Simulation summary

Crystal, Space group, Case, Method, Remark, Result
orthorhombic Pd-Sn compound Pd5Sn, Cmmm, -, r²SCAN, -, E_form -0.36 eV per atom
monoclinic NbMo2Se6 (niobium molybdenum selenide), Cm, -, rev-vdW-DF2, -, calculated E_gap 0.00 eV
monoclinic Au-Ni-Sn compound AuNi3Sn3(010) surface, Cm, 6.0 Å film, r²SCAN, -, WF 4.58 eV
tetragonal Zr-Ta-Rh compound Zr2Ta2Rh(101) surface, I4/mmm, 6.5 Å film, HSE06, -, WF 2.96 eV
monoclinic Mn2GeBr6, C2/m, "substitutional Se impurity at the Br site (Se_Br) (next to 2 Ge and 1 Mn), 1 in 24", PBE0-1/3, -, calculated maximum bandgap in the neighbourhood of the Fermi energy 3.289 eV; net spin magnetic moment per cell 39 Bohr magnetons; maximum site-projected spin moment 4.595 Bohr magnetons
tetragonal Ca4Sb2S, I-42d, "neutral H interstitial defect (H_i), 28-atom cell, from the pure elements", optB88-vdW, -, E_f 0.43 eV
hexagonal FeCoSi (iron cobalt silicide), P-62m, -, r2SCAN+rVV10, -, average DOS within approximately ±0.4 eV of the Fermi level 0.494 states/eV per atom; spin polarization near the Fermi level -58.36 %; maximum site-projected spin moment 2.601 Bohr magnetons
monoclinic ordered HfS0.2Se1.8, Cm, "2D sheet, 1 layer", r2SCAN+D3(BJ), -, CBM depth below vacuum 4.93 eV
monoclinic In5N2As2Sb(010) surface, Cm, 8.0 Å film, r²SCAN, -, calculated lowest direct bandgap 0.790 eV
hexagonal Hf2PdP2 (hafnium palladium phosphide), P6_3/mmc, "(11-20)-oriented surface, 7.8 Å film", PBEsol, -, WF 4.35 eV
trigonal Zr3S4Se2, P-3m1, "substitutional Te impurity at the Se site (Te_Se), 1 in 14", r2SCAN+D3(BJ), -, a 3.713 Å; lattice parameter c 17.95 Å; average distance from the impurity site to the 3 nearest atoms 2.890 Å; atomic volume change ΔΩ/Ω0 0.683 %
orthorhombic ordered Ba0.5Ca0.5O(010) surface, Pnma, 3.7 Å film, HSE06, -, calculated E_gap 2.28 eV
orthorhombic Ca-Ag-Al compound Ca2Ag4Al5, Fmmm, "substitutional Sn impurity at the Al site (Sn_Al) (site 3 of 3), 1 in 15", HSE06, -, average DOS within approximately ±0.4 eV of the Fermi level 0.272 states/eV per atom
In2Po5, -, "substitutional Zn impurity at the In site (Zn_In) in a sheet, 1 in 10", PBEsol, -, WF 4.73 eV
trigonal ordered Cd0.75Zn0.25S0.5Te0.5(11-20) surface, P3m1, 10.7 Å film, HSE06, -, CBM depth below vacuum 3.78 eV
cubic Ca3Ru4Ge4 (calcium ruthenium germanide), I-43m, "substitutional Ga impurity at the Ge site (Ga_Ge), 1 in 12", BEEF-vdW, doubtful: it includes the strain energy of another functional's geometry, ΔE_sub 0.46 eV
tetragonal Zr-Hg compound ZrHg, P4/mmm, "substitutional Hf impurity at the Zr site (Hf_Zr), 1 in 16", PBEsol, -, average DOS within approximately ±0.4 eV of the Fermi level 0.925 states/eV per atom
monoclinic Al2Ga4PAs5, Pm, "neutral Al-site vacancy (V_Al) (site 1 of 2), 24-atom cell, from the pure elements", PBEsol, doubtful, E_f 3.61 eV
rhombohedral Ti4HfC2N3, R3m, "substitutional Zr impurity at the Ti site (Zr_Ti) (site 3 of 4), 1 in 16", r²SCAN, -, ΔE_sub 0.31 eV
monoclinic ordered In0.625Ga0.375Te0.25Se0.5S0.25, Pm, -, r2SCAN+D3(BJ), -, E_form -0.60 eV per atom
BaCoNiP2, -, "(100) film, about 8 Å thick, with Eu for the outermost Ba", PBEsol, -, magnetic moment per atom 0.71 μB per atom
hexagonal Zr3C2Si, P6_3/mmc, "neutral O interstitial defect (O_i), 36-atom cell", HSE12s, -, average DOS within approximately ±0.4 eV of the Fermi level 0.250 states/eV per atom
tetragonal Zr-Pt-Ga-Bi compound Zr2Pt2GaBi(110) surface, I-42d, 8.9 Å film, PET-OMat-S (machine-learned potential), -, E_surf 1.42 J m⁻²
tetragonal RbLi2F3 (rubidium lithium fluoride), I4/mmm, "neutral F-site vacancy (V_F) (4-fold site), 30-atom cell, from the pure elements", mBEEF, doubtful: it includes the strain energy of another functional's geometry, E_f 7.18 eV